DFT results

At the DFT (LDA) level, orthorhombic Al2TaNb (No. 65) (remark: doubtful) shows an avg. Fermi velocity vF of 4.775 10⁵ m/s. At the DFT (LDA) level, orthorhombic NiMo (No. 51) (remark: doubtful) shows an avg. Fermi velocity vF of 3.241 10⁵ m/s. At the WC level, hexagonal Ni2GeSb (No. 187) shows an avg. Fermi velocity vF of 6.145 10⁵ m/s. At the AM05 level, cubic CaBa3 (No. 225) (remark: doubtful) shows an avg. Fermi velocity vF of 1.996 10⁵ m/s. According to r²SCAN-L, AlPt (P4/mmm) (remark: doubtful) has an avg. Fermi velocity vF of 9.620 10⁵ m/s. At the DFT-PBEsol level, hcp Cd (P63/mmc) (-1.5% uniaxial strain along [11-20]) (remark: doubtful) shows an avg. Fermi velocity vF of 11.88 10⁵ m/s and an energy difference ΔE with respect to the unstrained lattice of 1.074 meV per atom. According to DFT-HSE06, CuSi (Immm) (at 7.5 GPa) (remark: doubtful) has an avg. Fermi velocity vF of 9.989 10⁵ m/s. At the DFT-r2SCAN level, Cu2IrAg (P4/mmm) (remark: doubtful) shows an avg. Fermi velocity vF of 4.881 10⁵ m/s.